Formula & Symmetry & Case & Functional & Remark & Result \\
\hline
the aqueous cleavage of the Si-O bond of Si(OH)2F-OSi(OH)3 (a cluster model of SiO2) by H3PO4 & - & 2 further explicit waters, etchant at 1 mol/L, associative path & LC-ωPBE-D3(BJ)/SMD//B3LYP-D4 & this method missed its lab check & free energy of activation ΔG_act (25 °C, max. rise from reactants or any prior minimum) 47.7 kJ/mol; log10 of the Eyring rate constant per bond (s⁻¹) at 25 °C and 1 M etchant 4.4 \\
a-InGaZnO (In:Ga:Zn = 1:1:4) & - & In atom (bonded to 5 O at 2.07 to 2.28 Å), no defects, quench #6 & r2SCAN & such values missed their lab check, which had only other elements; a learned potential made the glass & C_Q(¹¹⁵In) -276 MHz; electric-field-gradient (EFG) asymmetry η 0.30 \\
a-InGaZnO (In:Ga:Zn = 1:3:6) & - & O atom (bonded to 1 Ga and 3 Zn; 3.04 Å from the defect) at an O vacancy holding one H (charge +1; as H on metal; the missing O was bonded to 1 In, 1 Ga and 2 Zn; nearest metals Zn at 1.9 Å, Zn at 2.0 Å, Ga at 2.4 Å, In at 2.4 Å and Zn at 2.9 Å) & r2SCAN & not checked against measurements; a learned potential made the glass; without the cell's charged background, about 0.2 eV higher per unit of positive charge; with the core hole its sign may differ & initial-state contribution to the O 1s binding energy shift from the average over O atoms in the defect-free film -0.15 eV; initial-state chemical shift of the O 1s XPS binding energy from the same atom's defect-free value 0.07 eV \\
gas-phase abstraction Ru(CH3)Cp(CO)2 + NH2 → Ru(CH2)Cp(CO)2 + NH3 & - & - & transition-state theory with Eckart tunneling on PW6B95-D3(BJ)//ωB97X-D3(BJ) & not checked against measurements & log10 k_HPL at 100 °C (k in cm³/molecule/s) -14.4; log10 k_HPL at 200 °C (k in cm³/molecule/s) -14.2; log10 k_HPL at 300 °C (k in cm³/molecule/s) -14.0; log10 k_HPL at 400 °C (k in cm³/molecule/s) -13.9 \\
(V_O + H) near the interface of cation-terminated In0.5Ga0.5As(001) with overlying Al2O3 & - & interface 1 (cation-terminated upper (001) face of In0.5Ga0.5As under Al2O3), 0.1 Å into In0.5Ga0.5As & TASK & one site in one model; one charge is only metastable; the passivant doesn't stay bonded at the defect; includes a wider rearrangement of the stack; the same calculation in HSE06 missed its lab check & thermodynamic charge transition level ε(+3/+1) referenced to the In0.5Ga0.5As valence band maximum -0.83 eV \\
Si(100)-(2×1) with every dimer capped by one OH and one H, the OH groups aligned on one side of the row & - & surface Si atom (bonded to O and 2 Si, and to Cl of the adsorbate; 1.5 Å below the adsorbate-free surface's top heavy atom) beside reacted PCl3 (split into Cl2P (on Si) and Cl (on Si)), surface concentration Γ = 0.85 nm⁻² & r2SCAN on r2SCAN+rVV10 geometries & the surface is metastable, as it has a lower form; other products may be lower & atoms-in-molecules (AIM) charge on Si in the ground state 1.26 e; QTAIM charge of Si in the presence of the core hole, including the hole's charge 0.56 e \\
gaseous Co(allyl)(CO)2 & - & name: (allyl)dicarbonylcobalt & binary-encounter-Bethe (BEB) theory on G0W0 levels//ωB97X-D3(BJ) & not checked against measurements & total EI cross section (50 eV) 16.6 Å²; total EI cross section (70 eV) 18.2 Å²; total EI cross section (100 eV) 18.4 Å²; total EI cross section (200 eV) 15.8 Å²; total EI cross section (500 eV) 10.0 Å²; total EI cross section (1000 eV) 6.29 Å² \\
TiO2 in non-crystalline form & - & reaction Ti-O + CH3OH → Ti-OCH3 + H-O of one molecule with one Ti-O bond, for cleavage of one 1.84 Å bond selected for a low transition-state energy, where the attacked Ti has 6 O neighbors and the departing O has 2 Ti neighbors, with an Ti–O–Ti angle of 101° & PBE0-D3(BJ) on r2SCAN+rVV10 geometries & not checked against measurements; a learned potential made the glass; other bonds change too; the search is unsure in glasses with a metal; includes a lasting rearrangement of the glass & energy of the pre-reaction complex relative to the gas-phase molecule and the bare glass -0.08 eV \\
w-AlN & - & Sc_Al–Va_Al complex, spin magnetic moments of 2 and 1 μB in charge states -1 and -2, respectively & HSE06 & - & offset ΔQ of the potential energy curve minima for charge states -1 and -2 1.32 amu^½ Å; peak atomic displacement for the -1/-2 charge-state pair 0.17 angstrom \\
bilayer of GaSe-type GaInS2 (S-Ga-In-S from the bottom) on SnS2 in AbC CbbC stacking & - & stacking written from the bottom layer up, anion sites capitalized, lattice mismatch fully accommodated by strain & rev-vdW-DF2 & not checked against measurements & energy relative to AbC AccA stacking 74.96 meV per unit cell; interlayer separation measured between the facing planes of atoms 3.704 angstrom; change in electrostatic potential from the bottom vacuum to the top vacuum -318.6 mV \\
α-cristobalite SiO2(101) with 4.9 single silanols per nm² & - & band of the Si-O stretch of O bonded to Ru and Si (mixed with the bend of CH bonded to two C and Ru; C-C stretch of CH bonded to two C and Ru; 2 modes per cell) at the reacting site before the step O-Ru(C5H5)* + H2O → O-Ru(OH)* + CpH (earlier: RuCp2 binds at O-H and loses Cp as CpH), 1.6 nm² cell & r2SCAN+rVV10 & such values missed their lab check in r2SCAN+rVV10 & intensity-weighted band centre (harmonic) 1012 cm^-1; harmonic wavenumber after deuteration (H → D) 910 cm^-1 \\
W2C & P-31m, no. 162 & vacancy-assisted Y migration, W-site species + V_W pair, chemical-potential range cut off by elemental precipitation or spontaneous vacancies, stability against other compounds not imposed & PBEsol on r2SCAN geometries & the same calculation in r2SCAN missed its lab check; diffusion in real samples may be far faster & activation energy for diffusion including vacancy formation in the tungsten-rich limit 4.91 eV; activation energy for diffusion including vacancy formation in the carbon-rich limit 4.80 eV \\
SiH3(NiPr2) on θ = 0.5 ML O (threefold hollows, 2×1) on W(110) & - & associative (non-dissociative) adsorption at 0.88 nm⁻² & vdW-DF2 & not checked against measurements; at best metastable, as a reacted form is lower in r2SCAN+rVV10 & adsorption energy E_ads (negative = exothermic) -0.78 eV \\
HfO2 & Pca21, no. 29 & W_Hf, charge -1, spin 3/2, about C1 symmetry, nucleus: O with 3 Hf at 2.03 to 2.12 Å, 2.79 Å from the atom with the most spin & HSE06 & the electron may be partly the host's own & atomic p spin population ρp (PAW sphere) 0.012 electrons \\
reaction Rh(MeCp)(chd)(g) + 53/2 N2O(g) → Rh(s) + 12 CO2(g) + 5 H2(g) + 53/2 N2(g) + 5/2 H2O(g) & - & chd: 1,3-cyclohexadiene & r2SCAN+rVV10//rev-vdW-DF2 & this method missed its lab check, putting depositions too far uphill & ΔE_elec of reaction -63.56 eV; ΔG_rxn (200 °C, each gas at 1 bar) -78.32 eV; ΔG_rxn (300 °C, each gas at 1 bar) -80.97 eV; ΔG_rxn (400 °C, each gas at 1 bar) -83.67 eV \\
β-Ga2O3 & - & Fe_Ga–Li_Ga complex, global-minimum configuration found for each charge state & HSE06 & not checked against measurements & V_rel (q = -2, EF = VBM) 5.5 Å3; Ω_rel for q = -2 with EF at the conduction-band minimum -9.3 Å3 \\
InAlP2 (space group P-4m2) in which Sn replaces 6.25% of the In atoms (6.8×10²⁰ cm⁻³) & - & ordered alloy, periodic dopants in charge state q = 0, undoped lattice parameters from r2SCAN, w/o SOC & LAK on r2SCAN geometries & not checked against measurements; its carriers are neither clearly free nor bound & EC at 0.21 of ΓZ minus E_CBM (undoped host) 0.137 eV; change in the conduction valley energy at 0.21 of the Γ→Z path relative to the band edge due to doping -0.003 eV; height of the R conduction valley above the conduction band minimum, undoped host 0.323 eV \\
clean, unpassivated diamond(100) (2 × 1) with non-buckled dimers & - & etch step NF3(g) → F (on 1 C) + NF2 (near the surface, with no covalent bond to it) (NF3 breaking its N-F bond), supercell cross-section 1.01 nm² & rev-vdW-DF2//r2SCAN+rVV10 & not checked against measurements; a structure isn't fully relaxed; its electronic state is in doubt; r2SCAN+rVV10's magnetism here may be an artefact & activation energy of the reverse reaction 1.73 eV \\
aqueous acid attack by H3O⁺ on cluster-modeled SiO2 (Si(OH)3-OSi(OH)3) with hydrolytic Si-O bond rupture & - & 6 additional explicit H₂O, etchant at 1 mol L⁻¹, associative reaction path & PBE0-D3(BJ)/SMD//B3LYP-D4 & this method missed its lab check; the change with temperature is unreliable; a lower path may exist; probably too high, as the hydronium must stay beside the bond & log10 of the Eyring rate constant per bond (s⁻¹) at 80 °C and 1 M etchant -0.3; log10 of the Eyring rate constant per bond (s⁻¹) at 160 °C and 1 M etchant 0.2 \\
HfC & Fm-3m & slip by 1/2[1-10] on (111) & LDA on r2SCAN geometries & not checked against measurements & unstable stacking-fault energy, relaxed only along the normal 3899 mJ/m² \\
Ga-Zn-O in the amorphous phase (Ga:Zn at. ratio 1:2) & - & O atom (of those within 4 Å) whose 1s level changes most at an O vacancy (charge 0) & LAK ΔSCF on r2SCAN geometries & not checked against measurements; a learned potential made the glass; some sites include a lasting rearrangement of the glass & mean core-level binding-energy shift ΔEB of O 1s (5 sites bonded to 1 Ga and 3 Zn, zero at the O average of the defect-free film) -0.25 eV; ΔEB(O 1s) relative to the O average in the defect-free film (mean of the 8 sites coordinated to 4 Zn) -0.51 eV \\
a-InGaZnO (In:Ga:Zn = 2:1:2) & - & O atom (bonded to 1 In and 3 Zn at 1.96 to 2.19 Å), no defects, quench #5 & HSE06 on r2SCAN geometries & such values missed their lab check; a learned potential made the glass & ¹⁷O C_Q -3.29 MHz \\
gaseous SiMe(vinyl) & - & name: methyl(vinyl)silicon & binary-encounter-Bethe (BEB) theory on G0W0 levels//ωB97X-D3(BJ) & not checked against measurements & ⟨σ_ion v⟩ for Maxwellian electrons at kT_e = 2 eV 6.5e-16 m³/s; ⟨σ_ion v⟩ for Maxwellian electrons at kT_e = 3 eV 4.1e-15 m³/s; ⟨σ_ion v⟩ for Maxwellian electrons at kT_e = 5 eV 2.2e-14 m³/s; ⟨σ_ion v⟩ for Maxwellian electrons at kT_e = 10 eV 1e-13 m³/s \\
α-PbO2-type TiO2 with 4 Zn for Ti and 8 Sb for Ti in 12 formula units & - & lowest arrangement found, stress-free & PBEsol & the same calculation in r2SCAN+rVV10 missed its lab check; these methods wrongly put other TiO2 phases below rutile; the α-PbO2-type cell's phonons weren't tested & total-energy difference (this phase minus rutile) 148.7 meV per formula unit \\
the aqueous cleavage of the Si-O bond of Si(OH)3-OSi(NH2)3 (a cluster model of silicon oxynitride) by water & - & 3 further explicit waters, in pure water, associative path & r2SCAN-D4/SMD//B3LYP-D4 & this method missed its lab check & free energy of activation ΔG_act (25 °C, max. rise from reactants or any prior minimum) 67.9 kJ/mol; log10 of the pseudo-first-order Eyring rate constant per bond in s⁻¹ at 25 °C in pure water 0.9 \\
a bilayer of WSiGeN4 (N-Si-N-W-N-Ge-N from the bottom) on WSiGeN4 (N-Ge-N-W-N-Si-N from the bottom) in AbBcBbA CbBaBbC stacking & - & sites lettered from the bottom, anions in capitals & HSE06 on r2SCAN+rVV10 geometries & not checked against measurements & calculated VBM–CBM gap 2.19 eV \\
Ru(0001) with a quarter monolayer of atomic oxygen adsorbed at hcp hollows in a (2×2) arrangement & - & surface Ru atom (bonded to H and 9 Ru, and to Ru of the adsorbate; 1.2 Å below the adsorbate-free surface's top heavy atom) beside intact adsorbed (benzene)(1,3-cyclohexadiene)ruthenium, surface concentration Γ = 0.99 nm⁻² & RPBE ΔSCF on r2SCAN+rVV10 geometries & its lab check passed, but had no case like this; partly dissociated, with a bond stretched by over 18%; at best metastable, as a reacted form is lower & Ru 3d5/2 core-level binding energy relative to EF (calibrated against one experimental peak) 279.54 eV; Ru 3d5/2 core-level shift with respect to the substrate line -0.46 eV \\
zircon (ZrSiO4) & - & La_Zr–Va_O complex, charge -2, spin 1/2, about Cs symmetry, nucleus: O with 1 Si at 1.61 Å, 1 Zr at 2.08 Å and 1 La at 2.60 Å, 4.67 Å from the atom with the most spin & r2SCAN on HSE06 geometries & in a test radical the isotropic part was over 25% off the all-electron value & a_iso(¹⁷O) -5.69 MHz; ¹⁷O anisotropic HFCC A_aniso (A∥ = A_iso + 2A_aniso) -0.54 MHz \\
(001)-oriented monoclinic HfO2 on amorphous SiO2 & - & Hf atom (bonded to 6 O at 2.03 to 2.24 Å and 1 Si at 3.08 Å; 2.1 Å from the defect's centre; 1.0 Å into the monoclinic HfO2 from the interface) at an O vacancy (charge 0; 0.6 Å into the amorphous SiO2 from the interface) in a stack & HSE06 ΔSCF & atoms' shifts narrowly missed their lab check; one small model of the interface; the frozen core made Hf's shifts 21% too large in test molecules & Hf 4f binding energy shift with respect to the same atom without the defect -0.04 eV \\
ferroelectric Pca2_1 HfO2(001) film sandwiched between W(110) electrodes under short-circuit conditions & - & 8 cation planes thick, bcc W strained to fit the film, abrupt single-domain model, polarization counted from cubic fluorite, with 1/2 H added for each outermost cation at its top interface, polarized toward the top interface & RPBE on r2SCAN+rVV10 geometries & not checked against measurements & change in electron barrier height at the top interface relative to the stoichiometric interface -0.15 eV \\
the reaction H2O* → OH* + H* on Ir(111) precovered with 7.8 CO per nm² & - & 1.03 nm² cell & RPBE//rev-vdW-DF2 & the layer rearranges into a higher form than its reference, and a lower one may exist; the reactant is unbound in this method, so this means little & activation energy from the adsorbed reactant 1.02 eV \\
SrTiO3 in non-crystalline form & - & reaction Ti-O + HF → Ti-F + H-O of one molecule with one Ti-O bond, one typical scissile bond of 1.78 Å, first coordination shell of the attacked Ti: 4 O, of the leaving O: 1 Ti, 3 Sr at 99°, 108° and 133° from the bond & r2SCAN+rVV10 & this method missed its lab check on reaction energies; a learned potential made the glass; other bonds change too; the search is unsure in glasses with a metal; the molecule splits at another bond first; the attacked bond doesn't fully break & reaction energy ΔE referenced to the isolated molecule and the bare glass, negative if favorable -1.44 eV \\